Simulation summary

r²SCAN run on amorphous InGaZnO4, O atom (bonded to 1 In, 1 Ga and 2 Zn; 3.08 Å from the defect) at an O vacancy (charge 0; the missing O was bonded to 2 In, 1 Ga and 1 Zn; nearest metals In at 1.8 Å, Zn at 1.9 Å, Ga at 2.2 Å, In at 2.7 Å and Zn at 3.2 Å) (remark: such values missed their lab check; a learned potential made the glass; the sign means little, as η is near 1) finished: quadrupole coupling C_Q of ¹⁷O = 2.24 MHz, field-gradient asymmetry η = 0.92